TiN(001)/m-HfO<sub>2</sub>(010)/TiN(001) stack with an interstitial F, 9.2 Å from the electrode's outer plane at interface 1, in the monoclinic HfO2, 9.4×10¹³ per cm² by r²SCAN (remark: one site in one model; the defect moves or rebonds away from this site; includes a wider rearrangement of the stack; only one void was searched; not checked against measurements) => E<sub>form</sub> (E<sub>F</sub> = electrode Fermi level, μ referenced to molecular F<sub>2</sub>) -3.33 eV